Computed values

Formula & Space group & System & Theory & Surface energy γ [J/m²] \\
\hline
Sc2AgAl & P4/mmm & (102) surface & r2SCAN+rVV10 & 1.44 \\
In2Zr3Te6 & C2/m & (131) surface & r2SCAN+rVV10 & 0.37 \\
RbSr(CO3)F & P-6m2 & (10-10) facet & r2SCAN meta-GGA & 0.43 \\
tetracyanoethylene & P21/c & (001) facet & r2SCAN+rVV10 & 0.13 \\
Hf7RuO16 & P1 & (010) surface & r2SCAN meta-GGA & 1.32 \\
RhO2 & P42/mnm & (101) surface & r2SCAN meta-GGA & 1.74 \\
Rh2AlGe2 & P-3m1 & (11-20) facet & r2SCAN meta-GGA & 1.21 \\
Zr3Ru3Ge2B & P-62m & (10-10) facet & r2SCAN meta-GGA & 2.16 \\